DFT results

r2SCAN ΔSCF on r2SCAN+rVV10 geometries predicts that a surface Hf atom (bonded to 6 O, and to N of the adsorbate; 1.0 Å below the adsorbate-free surface's top heavy atom; one of 2 alike) beside the adsorbed product of the step O-H* + ZrCp(NMe2)3 → O-Zr(C5H5)(NMe2)2* + HNMe2 on hydroxylated m-HfO2(001) at a bridging OH coverage of 7.6 nm⁻² (θ = 0.95 nm⁻²) (remark: its lab check passed, but had no case like this; the product may have lower forms; less sure for a transition metal in a compound) has a Hf 4f7/2 BE shift from the substrate signal of 0.08 eV, an initial-state term of ΔEB(Hf 4f7/2) relative to the substrate line of 0.02 eV and a screening component of the substrate-referenced hafnium 4f7/2 binding-energy shift of 0.06 eV.